Computed values

Crystal & Space group & System & Functional & Remark & Result \\
\hline
isolated neutral Ne–Mg diatomic system & - & lowest state found, φ defined by V(r) = (Z_1Z_2e²/4πε_0r)φ(r) & scalar-relativistic r2SCAN & not checked against measurements & screening function (0.1 Å apart) 0.526; screening function (0.125 Å apart) 0.461; screening function (0.15 Å apart) 0.410; screening function (0.2 Å apart) 0.330; screening function (0.25 Å apart) 0.266; screening function (0.3 Å apart) 0.213 \\
H-saturated Si(100)-2×1 (two H per dimer, one on each Si) & - & band of the C-H stretch of CH2 bonded to two C (mixed with the antisymmetric C-H stretch of CH2 bonded to C and Si; one mode per cell) at the reacting site after the step Si-H* + Si(nPr)Cl3 → Si-Si(nPr)Cl2* + HCl, cell area 1.2 nm² & GGA-PBEsol & not checked against measurements; the product may have lower forms; rough, from few k-points & infrared intensity (per cell, summed over both in-plane directions) 3.9 km/mol \\
HfSiO4 & I41/amd & vacancy of Si, net spin 1 μB at charge -3 and 0 μB at charge -4, in a metastable form at charge -3 & HISS & one charge is never the lowest (negative U); an unsure charge correction; this method missed its lab check & transition level above valence band (-3/-4) 3.07 eV; transition level below conduction band (-3/-4) 5.14 eV \\
HCOOH* dissociation to HCOO* and H* on the Ru(0001) surface with 1.3 preadsorbed EtCp ligands per nm² & - & surface cell area 1.59 nm² & optB88-vdW//rev-vdW-DF2 & the same calculation in rev-vdW-DF2 missed its lab check on clean surfaces' barriers; the clean surface's cell may differ in width & energy of the transition state less that on the clean surface, both relative to the gas -0.10 eV \\